crystal  space group  case  functional  remark  result
wurtzite Al0.67Sc0.33N(0001) film sandwiched between two Al(111) electrodes under short-circuit boundary conditions  -  8 cation layers thick, ordered alloy with minority cations in zigzag chains, fcc Al strained to match the film, abrupt interfaces, single domain  LDA on r2SCAN+rVV10 geometries  not checked against measurements; an electrode reconstructed  out-of-plane electric field in the film (negative when opposite to the polarization) 0.7 MV/cm
orthorhombic antimony selenide  -  germanium replacing antimony, Wyckoff position 4c, coordinated by 6 Se at an average distance of 2.95 Å  r2SCAN+rVV10 with HSE06 band edges  this method missed its lab check  maximum stable charge state 3 e; lowest stable defect charge state -1 e
monoclinic (P21/c) Hf0.5Zr0.5O2 with Al on 6.25% of the cation sites, Y on 6.25% of the cation sites and compensating vacancies on 3.12% of the O sites  -  stress-free, one quasi-random Hf14Zr14Al2Y2O62 cell  HSE06 on r2SCAN+rVV10 geometries  not checked against measurements  calculated VBM–CBM gap (counting any defect levels) 5.25 eV
silicon-I  -  iridium interstitial, charge 0, spin 1/2, about Cs symmetry, nucleus: Si with 4 Si at 2.36 to 2.37 Å, 5.95 Å from the atom with the most spin, mean of 2 alike  r2SCAN on HSE06 geometries  the isotropic part lacks core polarization  ²⁹Si Fermi contact term -11.5 MHz; b(²⁹Si) (A∥ = a + 2b) -2.15 MHz
amorphous oxide with a metal composition of In:Ga:Zn = 2:1:1  -  O atom (neighbours Ga at 1.86 Å (which has 5 O), Zn at 1.87 Å (4 O), In at 2.05 Å (5 O); 2.51 Å from the defect) at an O vacancy (charge +2; the missing O was bonded to 2 In and 2 Zn; nearest metals Zn at 2.2 Å, Zn at 2.4 Å, In at 2.5 Å, In at 2.7 Å and Ga at 2.9 Å)  LAK with a full core hole on r2SCAN geometries  such values missed their lab check; a learned potential made the glass; includes a lasting rearrangement of the glass  chemical shift of the O K absorption edge onset vs. the same atom with the defect absent 0.34 eV; O K-edge XAS centroid shift vs. the same atom in the defect-free structure 0.28 eV
gas-phase reaction AuCl(C2Me2) → AuCl + butyne  -  C2Me2: 2-butyne, butyne: 2-butyne  a collision-limit estimate on PBE0-D3(BJ)  not checked against measurements  upper-limit estimate of log10(k_∞ / s⁻¹) at T = 200 °C -5.1; upper-limit estimate of log10(k_∞ / s⁻¹) at T = 300 °C -1.2; upper-limit estimate of log10(k_∞ / s⁻¹) at T = 400 °C 1.5
hydroxylated m-ZrO2(-111), bridging OH coverage 4.5 nm⁻²  -  full inhibitor layer of butanethiol (bound by BuSH + OH* → C4H9S* + H2O), surface cell area 1.33 nm², 3.0 molecules nm⁻²  r2SCAN+rVV10  -  mean d(S-Zr) of the bonds to the surface 2.69 Å; mean Bader charge summed over the atoms of a molecule's largest adsorbed fragment -0.59 e; supercell dipole moment change from the uninhibited surface, positive when the positive end points to the vacuum -0.23 e Å
polar orthorhombic (Pca21) ZrO2 with Sm on 6.25% of the cation sites and compensating vacancies on 1.56% of the O sites  -  stress-free, one quasi-random Zr30Sm2O63 cell, uniform polarization reversal through the tetragonal structure  r2SCAN+rVV10  this method missed its lab check; real films switch at far lower fields  forward-switching intrinsic E_c, from the steepest gradient of the energy–polarization path 7.6 MV/cm; E_c (intrinsic, max. path slope, backward) 4.3 MV/cm
amorphous SiO2  -  one HCl molecule, at one cell's bottleneck, in a ring of 9 Si and 9 O atoms, centred 2.05 Å from the nearest atom of the undisturbed glass, closest contact H to O 1.70 Å  transition-state theory on r2SCAN+rVV10  not checked against measurements; a learned potential made the glass; uncertain by an order of magnitude or more; a real film may be far more permeable  decadic logarithm of the gas permeability coefficient in mol·m⁻¹·s⁻¹·Pa⁻¹ for that cell at infinite dilution and 200 °C -29.4; decadic logarithm of the gas permeability coefficient in mol·m⁻¹·s⁻¹·Pa⁻¹ for that cell at infinite dilution and 400 °C -25.3; decadic logarithm of the gas permeability coefficient in mol·m⁻¹·s⁻¹·Pa⁻¹ for that cell at infinite dilution and 900 °C -20.9
bare Mo(110)  -  reaction Mo(CO)6 → Mo(CO)5* + CO* at a full inhibitor layer of pivalic acid (bound by tBuCOOH → C5H9O* + O* + ½ H2; 2.6 per nm²), less one molecule per cell,, 1.54 nm² cell  optB88-vdW//r2SCAN+rVV10  not checked against measurements  ΔE_TS (vs. separated reactants) -2.43 eV; increase in TS energy caused by the inhibitor, relative to the uninhibited surface, each at its best site 1.88 eV; reaction energy before product desorption, relative to the separated reactants -3.29 eV
interstitial B in a stack of monoclinic ZrO2(010) between TiN(001) electrodes with 5.5 more O per nm²  -  1.2 Å from the electrode's outer plane at interface 1, 9.2×10¹³ per cm²  LAK  one site in one model; includes a wider rearrangement of the stack; not checked against measurements  formation energy at the electrode's Fermi level (against α-rhombohedral B) -0.72 eV
zinc- and silicon-codoped wurtzite Al0.67Sc0.33N, with 2.08% and 2.08% of cation sites occupied, respectively  -  no applied stress, one SQS realization with cell contents Al30Sc16SiZnN48  r²SCAN  -  √(C_33^D/ρ) 8.78 km/s
displacement of 3 H2O from aqueous [Bi(H2O)8]³⁺ by one C3H3N2⁻ anion to form [Bi(C3H4N2)(OH)(H2O)4]²⁺  -  ligand, in any protonation state: pyrazole  ωB97M-V/SMD//B3LYP-D4 with no outer waters  this method missed its lab check; the method's mean absolute error on like measurements is 8.1 log units  log K for binding at 25 °C 23.4; standard Gibbs free energy of reaction at 25 °C -133.7 kJ mol⁻¹
gaseous SeF2⁻  -  doublet, anion of: selenium difluoride  ωB97X-D3(BJ)  -  ω_harm (mode 1 of 4, numbered by increasing wavenumber) 68 1/cm; ω_harm (mode 2 of 4, numbered by increasing wavenumber) 71 1/cm; ω_harm (mode 3 of 4, numbered by increasing wavenumber) 393 1/cm; ω_harm (mode 4 of 4, numbered by increasing wavenumber) 448 1/cm
overlayer of Al(CH3) on Al-terminated Al3Ta(110)  -  1.4 nm² of surface per periodic cell  RPBE//rev-vdW-DF2  not checked against measurements  E_f per adsorbate at 0.7 nm⁻² (average, referenced to Al(s), CH4(g) and H2(g)) 0.87 eV; E_f per adsorbate at 5.7 nm⁻² (average, referenced to Al(s), CH4(g) and H2(g)) 0.53 eV; E_f per adsorbate at 8.6 nm⁻² (average, referenced to Al(s), CH4(g) and H2(g)) 0.63 eV; E_f per adsorbate at 9.3 nm⁻² (average, referenced to Al(s), CH4(g) and H2(g)) 0.73 eV; E_f per adsorbate at 10.0 nm⁻² (average, referenced to Al(s), CH4(g) and H2(g)) 0.85 eV; E_f per adsorbate at 11.5 nm⁻² (average, referenced to Al(s), CH4(g) and H2(g)) 1.12 eV
4H-silicon carbide  P6_3mc  hydrogen interstitial adjacent to a hydrogen interstitial, 4H polytype, charge -1, spin 1/2, about C1 symmetry, nucleus: Si with 4 C at 1.89 to 1.90 Å and 1 H at 1.95 Å, 1.95 Å from the atom with the most spin  HSE06  this charge is never the stable one; the isotropic part lacks core polarization  ²⁹Si Fermi contact term -29.7 MHz; b(²⁹Si) (A∥ = a + 2b) 0.52 MHz
gaseous StBu⁻  -  singlet, anion of: tert-butanethiyl radical  ωB97X-D3(BJ)  -  smallest carbon-hydrogen bond distance 1.102 Å; length of the longest C–H bond 1.111 Å; r(C–C) 1.537 Å; R_C–S 1.827 Å
gas-phase dissociative electron attachment e⁻ + SiMe(OMe)2 → SiMe(OMe)⁻ + OCH3  -  -  CCSD(T)//ωB97X-D3(BJ)  not checked against measurements  0 K thermochemical limit for the reaction 3.24 eV
a single Cu adatom on two layers of pseudomorphic Nb on W(110)  -  -  RPBE  not checked against measurements; the added element's arrangement is assumed  hopping barrier along the easiest diffusion direction 0.229 eV
Ta  Im-3m  dissolved Cu  optB86b-vdW on r2SCAN geometries  the same calculation in r2SCAN missed its lab check  equilibrium activation energy for diffusion by the interstitial mechanism, relative to its most stable site 3.03 eV
reaction Rh(acac)* + O* → Rh(CH3C(O)CHC(CH2)O)* + OH* on Rh(111)  -  acac: acetylacetonate  optB88-vdW//rev-vdW-DF2  the same calculation in rev-vdW-DF2 missed its lab check; the barrier may be too low, as DFT didn't follow the whole path  E_TS − E_IS, with the reactants adsorbed separately as the initial state 1.02 eV
rhombohedral lanthanum aluminate  R-3c  boron diffusing interstitially, path: the lowest for long-range travel within one plane, charge +3  r²SCAN  rough, as the host's stress is far from linear; a rival form or path lies close; depends on the cell's size; not checked against measurements  lowest eigenvalue of the saddle-point elastic dipole tensor relative to the orientation-averaged ground state (positive for lattice expansion) -11.3 eV; intermediate principal component of the activation elastic dipole, saddle point minus orientation-averaged ground state (positive if it expands the crystal) 3.1 eV; largest principal value of the saddle-point elastic dipole tensor relative to the orientationally averaged ground-state dipole tensor (positive for lattice expansion) 23.9 eV
CH3CH2NHCH3 adsorbed on Ni(111)  -  -  rev-vdW-DF2  this method missed its lab check  adsorption energy E_ads (negative = bound) -1.21 eV; formation energy relative to CH4(g), NH3(g) and H2(g) 1.23 eV
the gas-phase ion-pair formation e⁻ + acnac → CH3CCHC(O)CH3⁻ + NMe⁺ (rearranged) + e⁻  -  parent molecule: the neutral radical of the 4-methylamino-3-penten-2-onato ligand  r2SCAN-D4//ωB97X-D3(BJ)  not checked against measurements  0 K thermochemical limit for the reaction 10.23 eV
amorphous InGaZnO4 of low density (5.53 g/cm³)  -  In atom (neighbours O at 2.10, 2.11 and 2.13 Å; nearest metal Zn at 3.08 Å; 2.24 Å from the defect) with the most spin in its sphere at an O vacancy holding one H (charge 0; as H on metal; the missing O was bonded to 1 In, 1 Ga and 2 Zn; nearest metals Ga at 1.9 Å, Zn at 2.0 Å, In at 2.2 Å, Zn at 2.7 Å and Ga at 3.5 Å)  r²SCAN  a learned potential made the glass; it may ionize in a larger cell; this form is never the stable one in HSE06  s-like net spin within the atom's PAW radius 0.204 electrons; on-site p spin magnetisation within the PAW radius 0.082 electrons; local d spin magnetization in the PAW sphere -0.003 electrons
alpha-Al2O3  R-3c  In on Al's site, charge -2, In relaxed off the site, no free-carrier scattering, 1e20 defects/cm³  HSE06 (partly with r2SCAN force constants) + T-matrix and Boltzmann transport  the same calculation in r2SCAN missed its lab check on dopants that give free carriers; the defect's scattering is probably a little low  mean phonon-defect scattering rate at 2 THz (force-constant perturbation only) 1.8 ns⁻¹; mean phonon-defect scattering rate at 3 THz (force-constant perturbation only) 8.3 ns⁻¹; mean phonon-defect scattering rate at 4 THz (force-constant perturbation only) 26 ns⁻¹; mean phonon-defect scattering rate at 6 THz (force-constant perturbation only) 270 ns⁻¹; mean phonon-defect scattering rate at 8 THz (force-constant perturbation only) 220 ns⁻¹; mean phonon-defect scattering rate at 12 THz (force-constant perturbation only) 270 ns⁻¹
amorphous Si3N4 surface with 4.3 NH2 nm⁻² and 4.3 NH nm⁻²  -  reaction CoCp(CO)2 → CoC7H5O2* (in which the surface's Si-N bond parts; CoCp(CO)2 = dicarbonyl(cyclopentadienyl)cobalt), cell footprint 1.16 nm²  HSE06-D3(BJ)//r2SCAN+rVV10  r2SCAN+rVV10 missed its lab check on barriers; its edge-sharing tetrahedra may be unusually reactive; one patch of a glass that a learned potential made; the slab has a lower form  activation energy from the adsorbed state 1.60 eV; ΔE_TS (vs. separated reactants) 0.79 eV
amorphous InZnO_x (In/Zn = 1/1)  -  O atom (bonded to 4 In at 2.14 to 2.24 Å), defect-free, melt-quenched sample 2  HSE06 on r2SCAN geometries  such values missed their lab check; a learned potential made the glass  ¹⁷O quadrupole coupling constant (C_Q) -2.18 MHz
single Ru adatom on the Cu_0.75Ir_0.25 top layer of Cu(100)  -  -  transition-state theory on r2SCAN+rVV10  not checked against measurements; the adatom is metastable, as it's lower once it enters or rearranges the surface; the added element's arrangement is assumed  per-path rate constant for hopping in the lowest-barrier direction at 25 °C 2.5e-05 s⁻¹; per-path rate constant for hopping in the lowest-barrier direction at 100 °C 0.071 s⁻¹; per-path rate constant for hopping in the lowest-barrier direction at 250 °C 630 s⁻¹; per-path rate constant for hopping in the lowest-barrier direction at 400 °C 96000 s⁻¹
β-Ga2O3  C2/m  Cu on Ga's site, on the Ga site with 6 O neighbours at a mean 2.00 Å, net spin 3 μB at charge +1 and 2 μB at charge 0  HISS  -  total mass-weighted distortion ΔQ (+1/0) 2.52 amu^½ Å; maximum ionic displacement between the +1 and 0 charge states 0.20 Å
amorphous oxide with a metal composition of In:Ga:Zn = 4:1:1  -  O atom (bonded to 1 In, 2 Ga and 1 Zn; 3.65 Å from the defect) at interstitial H (charge +1; as a hydroxyl; nearest metals In at 2.3 Å, In at 2.6 Å, Zn at 2.6 Å, In at 2.6 Å and In at 2.8 Å)  r²SCAN  such values missed their lab check; a learned potential made the glass  ¹⁷O quadrupole coupling constant (C_Q) 3.43 MHz; asymmetry parameter of the nuclear quadrupole interaction 0.76
gaseous Pd(PF3)2⁻  -  doublet, anion of: bis(trifluorophosphine)palladium  ωB97X-D3(BJ)  -  zero-point energy correction 0.515 eV